Task: estimate the PBEsol result for Mn₂AlB₂ MAB phase ((001) in-plane biaxial strain of +3%).
Answer: lowest optical phonon at the zone centre (negative if imaginary) 207.9 cm⁻¹